CeB2O4Cl [P-1] by r²SCAN+U -> gravimetric heat capacity at constant volume (298 K) 0.490 J/g·K
BaIn<sub>2</sub>(P<sub>2</sub>O<sub>7</sub>)<sub>2</sub> [C2/c, #15] by r2SCAN meta-GGA -> gravimetric heat capacity at constant volume (298 K) 0.480 J/g·K
rubidium gold antimonide Rb<sub>3</sub>Au<sub>3</sub>Sb<sub>2</sub> [R-3m, #166] by r²SCAN+rVV10 -> gravimetric heat capacity at constant volume (298 K) 0.180 J/g·K
kutnahorite (CaMn(CO<sub>3</sub>)<sub>2</sub>) by r²SCAN+U -> gravimetric heat capacity at constant volume (298 K) 0.736 J/g·K
MnP<sub>2</sub>O<sub>8</sub> [C2/c, #15] by r²SCAN+U -> gravimetric heat capacity at constant volume (298 K) 0.696 J/g·K
gallium aluminum phosphide Ga<sub>7</sub>AlP<sub>8</sub> [F-43m, #216] by r2SCAN meta-GGA -> gravimetric heat capacity at constant volume (298 K) 0.451 J/g·K
KAlP<sub>4</sub>O<sub>12</sub> [C2/m, #12] by r2SCAN meta-GGA -> gravimetric heat capacity at constant volume (298 K) 0.725 J/g·K
RhS2O6F2 [P-1] by r²SCAN+rVV10 -> gravimetric heat capacity at constant volume (298 K) 0.597 J/g·K
hafnium palladium gallium antimonide Hf<sub>2</sub>Pd<sub>2</sub>GaSb [I-42d, #122] by r2SCAN meta-GGA -> gravimetric heat capacity at constant volume (298 K) 0.188 J/g·K
hexagonal dysprosium trihydroxide by r2SCAN meta-GGA -> gravimetric heat capacity at constant volume (298 K) 0.509 J/g·K
Sr<sub>2</sub>GeO<sub>4</sub> (strontium orthogermanate) [Pna2<sub>1</sub>, #33] by r2SCAN meta-GGA -> gravimetric heat capacity at constant volume (298 K) 0.449 J/g·K
manganese indium molybdenum fluoride MnInMoF<sub>6</sub> [P-31c, #163] by r²SCAN+U -> gravimetric heat capacity at constant volume (298 K) 0.520 J/g·K
MgAl3SiO6(BO3) [Pnma] by r2SCAN meta-GGA -> gravimetric heat capacity at constant volume (298 K) 0.787 J/g·K
francium strontium vanadium oxide Fr<sub>2</sub>SrV<sub>4</sub>O<sub>12</sub> [P4/mmm, #123] by r²SCAN+U -> gravimetric heat capacity at constant volume (298 K) 0.387 J/g·K
hafnium titanium oxide Hf<sub>7</sub>TiO<sub>16</sub> [P-1, #2] by r2SCAN meta-GGA -> gravimetric heat capacity at constant volume (298 K) 0.289 J/g·K
Al<sub>5</sub>P<sub>3</sub>Se<sub>3</sub> [Pmm2, #25] by r2SCAN meta-GGA -> gravimetric heat capacity at constant volume (298 K) 0.504 J/g·K
barium copper scandium oxide Ba<sub>2</sub>CuScO<sub>4</sub> [P4/mmm, #123] by r2SCAN meta-GGA -> gravimetric heat capacity at constant volume (298 K) 0.378 J/g·K
(CH<sub>6</sub>N<sub>3</sub>)(BF<sub>4</sub>) [R3m, #160] by r²SCAN+rVV10 -> gravimetric heat capacity at constant volume (298 K) 1.22 J/g·K
magnesium nickel oxide MgNiO<sub>2</sub> [R-3m, #166] by r²SCAN+U -> gravimetric heat capacity at constant volume (298 K) 0.667 J/g·K
Fe<sub>2</sub>(C<sub>2</sub>O<sub>4</sub>)(HPO<sub>4</sub>)<sub>2</sub>·2H<sub>2</sub>O [P-1, #2] by r²SCAN+U+rVV10 -> gravimetric heat capacity at constant volume (298 K) 0.828 J/g·K
sodium lead actinium selenide NaPb<sub>2</sub>AcSe<sub>4</sub> [I4/mmm, #139] by r²SCAN+rVV10 -> gravimetric heat capacity at constant volume (298 K) 0.199 J/g·K
HfZrO<sub>4</sub> (hafnium zirconate) [I4<sub>1</sub>md, #109] by r2SCAN meta-GGA -> gravimetric heat capacity at constant volume (298 K) 0.339 J/g·K
Pd(AsF<sub>6</sub>)<sub>2</sub> [P-1, #2] by r²SCAN+rVV10 -> gravimetric heat capacity at constant volume (298 K) 0.598 J/g·K
strontium tantalum fluoride SrTaF<sub>7</sub> [P2<sub>1</sub>/m, #11] by r2SCAN meta-GGA -> gravimetric heat capacity at constant volume (298 K) 0.462 J/g·K
KBaB<sub>5</sub>O<sub>9</sub> [P2<sub>1</sub>/c, #14] by r2SCAN meta-GGA -> gravimetric heat capacity at constant volume (298 K) 0.598 J/g·K
La<sub>2</sub>O<sub>2</sub>Te (lanthanum oxytelluride) [I4/mmm, #139] by r2SCAN meta-GGA -> gravimetric heat capacity at constant volume (298 K) 0.254 J/g·K
KPb2Cl5 [P21/c] by r²SCAN+rVV10 -> gravimetric heat capacity at constant volume (298 K) 0.307 J/g·K
K<sub>2</sub>C<sub>3</sub>O<sub>3</sub>N<sub>3</sub>H (dipotassium hydrogen cyanurate) [Cmcm, #63] by r2SCAN meta-GGA -> gravimetric heat capacity at constant volume (298 K) 0.801 J/g·K
chalcopyrite MgSnSb<sub>2</sub> by r²SCAN+rVV10 -> gravimetric heat capacity at constant volume (298 K) 0.245 J/g·K
iron chromium vanadium oxide FeCrV<sub>4</sub>O<sub>12</sub> [C2, #5] by r²SCAN+U -> gravimetric heat capacity at constant volume (298 K) 0.645 J/g·K
CaSeO<sub>3</sub> (calcium selenite) [Pnma, #62] by r2SCAN meta-GGA -> gravimetric heat capacity at constant volume (298 K) 0.582 J/g·K
magnesium mercury telluride MgHgTe<sub>2</sub> [I-42d, #122] by r²SCAN+rVV10 -> gravimetric heat capacity at constant volume (298 K) 0.199 J/g·K